DFT results

| formula | space group | system | functional | unit-cell edge length a [Å] | unit cell dimension c [Å] | mean dopant-site bond length (CN = 12) [Å] | atomic volume change ΔΩ/Ω0 [%] |
|---|---|---|---|---|---|---|---|
| Cr2GaC MAX phase | P63/mmc | Zr substituting for Ga, 1 in 8 | PBEsol | 2.834 | 12.57 | 2.784 | 1.758 |